Simulation summary

With HISS, we obtain for the (100) surface of tetragonal LaPd7As2 (I4/mmm, no. 139) (8.3 Å film) a density of states within about 0.2 eV of the Fermi level of 0.295 states/eV per atom. With MVS, we obtain for LiRaAgAs2 (I-4m2) a density of states within about 0.2 eV of the Fermi level of 0.042 states/eV per atom. With hybrid DFT (HSE06), we obtain for the (110) surface of Sr8RhAu2 (C2/m) (7.6 Å film) a density of states within about 0.2 eV of the Fermi level of 0.509 states/eV per atom. With TM, we obtain for trigonal SrLa2 (P-3m1, no. 164) a density of states within about 0.2 eV of the Fermi level of 1.510 states/eV per atom and a mean Fermi velocity of 2.242 10⁵ m/s.